Computed values

When intermetallic La3YIn4 (P4/mmm) (+4.5% uniaxial strain parallel to [100]) is calculated with MACE-MPA-0 (machine-learned potential), the energy relative to the unstrained cell is 2.121 meV/atom and the uniaxial stress, positive in tension is 0.385 GPa.
We ran PET-OMAD-S (machine-learned potential) on intermetallic Pd4AuIn (C2/m) (+0.8% (001) biaxial strain) and found that its energy relative to the unstrained cell is 1.149 meV/atom and its mean in-plane stress, positive in tension is 1.456 GPa.
When CH3F (P21/c) (at 2 GPa) is calculated with DFT-LDA (remark: doubtful: the cells may differ in a second way, such as a distortion that only some of them made, so their differences needn't come from the stated change), the hole mass (harmonic mean over directions) is 1.993 m_e.
We ran rev-vdW-DF2 on VTiPtSe6 (vanadium titanium platinum selenide) (P3m1) (at the lattice parameters of VSnPtSe6) and found that its density of states within about 0.2 eV of the Fermi level is 0.496 states/eV per atom, its spin polarisation near the Fermi level is 52.07 % and its largest spin moment on one atom is 1.409 μB.